Calculated properties

With rev-vdW-DF2, we obtain for a bilayer of α-In2Se3-type Al2Te3 (fourfold side down) on α-In2Se3-type Al2Te3 (fourfold side up) in AcBbA BaAcB stacking (stacking sequence read from the bottom up, capital letters denote anions) (remark: not checked against measurements) an interlayer C-mode frequency (rigid-layer approximation) of 11.0 cm-1 and an interlayer breathing mode of rigid layers of 21.1 cm-1.
With r²SCAN+rVV10, we obtain for an AbbA BaaB bilayer of GaSe-type Ga2SSe with an S/S interface, atomic planes Se-Ga-Ga-S-S-Ga-Ga-Se from the bottom (stacking sequence read from the bottom up, capital letters denote anions) (remark: not checked against measurements; rough, as the fitted sliding curve is poor) an interlayer C-mode frequency (rigid-layer approximation) of 14.6 cm-1.